At the DFT (r2SCAN) level, the Pd-Pt-Ga compound PdPt2Ga2 in R-3m shows an electric field gradient V_zz at Pt of 3.62 ×10²¹ V/m² and an EFG asymmetry parameter η at the Pt site of 0.00.
At the DFT (r2SCAN) level, AuRhSe2 (gold rhodium selenide) in R-3m shows an electric field gradient V_zz at Au of -41.8 ×10²¹ V/m², an EFG asymmetry parameter η at the Au site of 0.00, an absolute value of the nuclear quadrupole coupling constant of gold of 552 MHz and a max. NQR freq. (Au) of 276 MHz.
According to DFT (r2SCAN), SrIr2SiAs in I4mm has an electric field gradient V_zz at Ir of 5.92 ×10²¹ V/m² and an EFG asymmetry parameter η at the Ir site of 0.17.
At the DFT (r2SCAN) level, the Ni-Ru-Ir compound NiRuIr2 in Pmmm shows an electric field gradient V_zz at Ru of -0.43 ×10²¹ V/m² and an EFG asymmetry parameter η at the Ru site of 0.46.